Calculated properties

cubic Y2O3 (space group Ia-3, No. 206), N dopant on an O site (N_O), net spin 0 μB at charge +1 and 1 μB at charge 0 | r2SCAN (remark: one charge is never the lowest (negative U); the spin is unsure) | mass-weighted displacement ΔQ between charge states +1 and 0: 5.46 amu^½ Å | largest atomic displacement between the +1 and 0 charge states: 0.78 angstrom
monoclinic ZrO2 (space group P21/c, No. 14), Zr self-interstitial (Zr_i), net spin 0 μB at charge +2 and 1 μB at charge +1 | HSE06 | mass-weighted displacement ΔQ between charge states +2 and +1: 1.82 amu^½ Å | largest atomic displacement between the +2 and +1 charge states: 0.11 angstrom
vacant O site near the junction of SiO2 with the (110) surface of Si, 4.3 Å into the amorphous SiO2 from interface 1, at a site bonded to 2 Si | HSE06 (remark: one site in one model; one charge is only metastable; this method missed its lab check) | mass-weighted displacement ΔQ between charge states +2 and +1: 3.3 amu^½ Å
HfO2 (space group Pca21, No. 29), W dopant on a Hf site (W_Hf), net spin 1 μB at charge +1 and 2 μB at charge 0 | DD-r²SCAN | mass-weighted displacement ΔQ between charge states +1 and 0: 1.68 amu^½ Å | largest atomic displacement between the +1 and 0 charge states: 0.11 angstrom
V_In near the Al2O3/In0.5Ga0.5As(001) interface (As-terminated In0.5Ga0.5As), 5.4 Å into the In0.5Ga0.5As from interface 2, the lower As-terminated (001) face of In0.5Ga0.5As against Al2O3, at a site bonded to 4 As | HSE06 (remark: one site in one model; the defect moves or rebonds away from this site; this method missed its lab check; includes rebonding) | mass-weighted displacement ΔQ between charge states +1 and -1: 33.4 amu^½ Å
4H-SiC (space group P63mc, No. 186), C–Mg complex (C_i–Mg_Si), on the quasi-cubic site of Si, net spin 0 μB at charge +2 and 1 μB at charge +1, in a metastable form at charge +1 | HSE06 (remark: the same atoms are lower as another defect) | mass-weighted displacement ΔQ between charge states +2 and +1: 1.31 amu^½ Å | largest atomic displacement between the +2 and +1 charge states: 0.16 angstrom
rutile TiO2 (space group P42/mnm), Cu on Ti's site, net spin 3 μB at charge 0 and 2 μB at charge -1 | HISS (remark: the same atoms are lower as another defect; depends on the cell's size) | mass-weighted displacement ΔQ between charge states 0 and -1: 3.12 amu^½ Å | largest atomic displacement between the 0 and -1 charge states: 0.24 angstrom
β-Si3N4, H–vacancy complex (H_i–V_N), on the N site with 3 Si neighbours at a mean 1.73 Å, net spin 1 μB at charge +1 and 0 μB at charge 0, in a metastable form at charge 0 | HISS (remark: one charge is never the lowest (negative U)) | mass-weighted displacement ΔQ between charge states +1 and 0: 2.74 amu^½ Å | largest atomic displacement between the +1 and 0 charge states: 0.30 angstrom